crystal & symmetry & system & theory & specific surface energy [J m⁻²] \\
\hline
Ti2W2AlC3 & P63/mmc & (10-11) surface & r2SCAN & 2.37 \\
(01-11) SbTe3 surface & P-3m1, #164 & - & r2SCAN+rVV10 & 0.30 \\
(10-17) Nb15VMn15Si surface & R3m, #160 & NSP calculation & r2SCAN & 2.93 \\
(11-1) Fe2GeAs surface & P21/c, #14 & - & r2SCAN & 1.21 \\